Calculated properties

At the r²SCAN level, a Si dangling bond with C, C, N back bonds plus an extra F, near the interface of nitrided SiO2 and 4H-SiC(11-20) (d = 0.7 Å into 4H-SiC from interface 1) (remark: one site in one model; the site was built around H, so may be tight; a lower structure may be missing; not checked against measurements) shows a binding energy (positive if bound) relative to interstitial F 6.8 Å into the 4H-SiC, Fermi level at the VBM of 4H-SiC of 6.14 eV, a ΔE_b (positive if bound) with respect to F_i 6.8 Å deep in the 4H-SiC, E_F at midgap(4H-SiC) of 6.83 eV and a binding energy of F (positive for bound) referenced to the F interstitial 6.8 Å deep in 4H-SiC, E_F at the conduction-band minimum of 4H-SiC of 5.29 eV.